Formula  Symmetry  Functional  Volume [Å³ per atom]
trigonal SnGeSe3  P-31m, #162  r2SCAN+rVV10  26